Calculated properties

Ta4N5 (space group I4/m), F_{i} diffusion, on the way F takes a site of N and pushes that atom out, at the highest saddle for diffusion along [001], F next to 2 Ta and 2 N by DFT (r2SCAN) → lower F vibrational frequency ħω normal to the jump path in a rigid host lattice 69 meV, higher vibrational energy ħω of F perpendicular to the migration path (host atoms fixed) 86 meV
HfB2 (space group P6/mmm), F_{i} defect, lowest-energy site, F coordinated by 3 Hf and 8 B by DFT (r2SCAN) → ħω_min of the three F normal modes (frozen host) 39 meV, F LVM energy (middle of 3 modes, fixed host) 78 meV, highest vibrational mode energy ħω of F (host atoms fixed) 78 meV
IrSi (space group Pnma), F_{i} defect, competing low-energy geometry, F–Si coordination number 1, d(F–nearest ideal Si site) = 1.07 Å by DFT (r2SCAN) → ħω_min of the three F normal modes (frozen host) 31 meV, F LVM energy (middle of 3 modes, fixed host) 46 meV, highest vibrational mode energy ħω of F (host atoms fixed) 66 meV